According to r²SCAN, a Mo atom (bonded to 1 H at 1.84 Å and 10 Mo at 2.63 to 3.17 Å; bonded to the added H; 2.0 Å into the electrode from the electrode's outer plane) at interstitial H (3.3 Å into the electrode from the electrode's outer plane) in a stack of sandwich of m-phase HfO<sub>2</sub>(010) between molybdenum (110) slabs (oxygen content raised by 5.6 atoms per nm²) (remark: one small model of the interface) has a ground-state Bader charge of Mo of 0.12 e.
At the r2SCAN on r2SCAN+rVV10 geometries level, a surface Mo atom (bonded to 10 Mo, and to C of the adsorbate; 0.1 Å above the adsorbate-free surface's top heavy atom) beside intact adsorbed CF2 on bare (110)-oriented molybdenum surface (surface coverage 0.89 nm⁻²) (remark: at best metastable, as a reacted form is lower) shows a ground-state Bader charge of Mo of 0.28 e and a Mo Bader charge (core-hole state, incl. hole charge) of -0.19 e.
According to r²SCAN, Mo diffusion by exchange with a vacancy in rhodium silicide (RhSi) (Pnma) (Rh-site species + V_Rh pair, cell setting with b < a < c) has a Bader atomic charge of molybdenum in the transition-state configuration of 0.31 e, a local magnetic moment on Mo in the transition state of 0 Bohr magnetons, a saddle-point relaxation volume of 3.5 Å3, a nearest molybdenum-silicon distance at the transition state of 2.44 Å and a nearest molybdenum-rhodium distance at the transition state of 2.92 Å.
At the r2SCAN on r2SCAN+rVV10 geometries level, a Mo atom (in ClMoO2; bonded to 2 O and Cl, and to 2 O of the surface) of reacted MoO2Cl2 (split into ClMoO2 (on O and Zr) and Cl (on Zr)) on ZrO<sub>2</sub>(001) (monoclinic, clean surface) (surface coverage 0.93 nm⁻²) (remark: the surface is metastable, as it has a lower form; other products may be lower; less sure, as electrons probably drifted into a level that the hole pulls down) shows a Mo Bader charge (core-hole state, incl. hole charge) of 2.29 e and a core-hole-induced increase in the adsorbate's Bader electron count (overestimates CT) of 0.61.
According to r²SCAN, an extra Mo atom in amorphous Y2Si2O7 (charge 0, mean over cells) (remark: a learned potential made the glass) has a Q<sub>Bader</sub>(Mo) at the initial minimum of the migration path of 1.08 e, a net spin moment at the start of migration of 3 Bohr magnetons, a minimum Mo–neighbour separation at the beginning of the migration path of 1.98 Å and a strain energy of the glass in the initial state of migration of 7.21 eV.